## gaseous Ti(NH2)2CpCl
ωB97X-D3(BJ) results
magnitude of the dipole moment: 3.63 D

## gaseous Hf(SiHClI)I3
ωB97X-D3(BJ) results
magnitude of the dipole moment: 1.95 D

## gaseous MgC16H34N4, the monomer of Mg2(C8H17N2)4 (C8H17N2 has SMILES CC[N-]C(C)=NC(C)(C)C), from the crystal with space group P21/c, 4 formula units per primitive cell, an ordered model of a disordered crystal
rev-vdW-DF2 results
dipole moment magnitude: 0.11 D

## gaseous MoCl5(hmds), name: (bis(trimethylsilyl)amido)pentachloromolybdenum
ωB97M-V without VV10//ωB97X-D3(BJ) results
permanent electric dipole moment: 7.14 D

## gaseous Hf(OSiH2OSiH2OSiH2CH3)(CH3O)(MeCp)2
ωB97X-D3(BJ) results
magnitude of the dipole moment: 2.87 D

## gaseous Ta(CH3O)2F3
ωB97X-D3(BJ) results
magnitude of the dipole moment: 3.81 D

## gaseous Ta(GeH2Cl)Cl4
ωB97X-D3(BJ) results
magnitude of the dipole moment: 2.29 D

## gaseous IrH(EtCp)Cl(CO)
ωB97X-D3(BJ) results
magnitude of the dipole moment: 5.68 D

## gaseous Ga(C2H5)2F
ωB97X-D3(BJ) results
magnitude of the dipole moment: 2.78 D

## gaseous Pt(C2H5)(CH3)2(cod)I, cod: 1,5-cyclooctadiene
ωB97X-D3(BJ) results
magnitude of the dipole moment: 6.08 D

## gaseous Al(CNtBu)(tBu)3, derived from the crystal (space group P21/c, 8 formula units per primitive cell)
rev-vdW-DF2 results
dipole moment magnitude: 8.00 D
Al-C bond length (avg.): 2.051 Å

## gaseous Nb(N(CH3)2)4(HCOO)
ωB97X-D3(BJ) results
magnitude of the dipole moment: 1.84 D

## gaseous W(CH3)2F4
ωB97X-D3(BJ) results
magnitude of the dipole moment: 1.30 D

## gaseous Hf(OH)4
ωB97X-D3(BJ) results
magnitude of the dipole moment: 0.11 D

## gaseous PtCpMe3, name: (cyclopentadienyl)trimethylplatinum
ωB97M-V without VV10//ωB97X-D3(BJ) results
permanent electric dipole moment: 1.67 D

## gaseous Al(CH3CH(CH3)O)(OH)2
ωB97X-D3(BJ) results
magnitude of the dipole moment: 0.33 D